Calculated properties

| formula | functional | remark | activation enthalpy at 298 K (one step, from separated reactants) [kJ/mol] | Gibbs energy of activation at 298 K and 1 bar (one step, from separated reactants) [kJ/mol] | Gibbs energy of activation at 500 K and 1 bar (one step, from separated reactants) [kJ/mol] | Gibbs energy of activation at 700 K and 1 bar (one step, from separated reactants) [kJ/mol] |
|---|---|---|---|---|---|---|
| the gas-phase reaction Ta(OtBu)5 + H2S → Ta(OtBu)4(SH) + tBuOH | ωB97M-V//PBE0-D3(BJ) | not checked against measurements; the saddle lies below the separated products; the barrier from the reactants' complex may be much higher | 4.1 | 57 | 92 | 127 |